crystal, symmetry, system, theory, result
BaTiSb2, "Cmcm, No. 63", with the lattice vectors of BaTiBi2, AM05, calculated energy band gap 0.00 eV
Mg3Cd2S2Te3, "Cm, No. 8", -, r²SCAN, density ρ 4.173 g cm⁻³; mean nearest-neighbour (NN) spacing 2.607 Å; unit-cell parameter a 22.97 Å; unit-cell edge length b 4.386 Å; unit cell dimension c 6.097 Å; angle β between the conventional lattice vectors a and c 105.2 degrees
AuSb3O6, P2/m, -, GGA-PBEsol, V/N 14.8 Å³/atom
CuGaSi2O6, "R3, No. 146", at 10 gigapascals, r²SCAN, calculated lowest direct band-gap energy E_dir 1.377 eV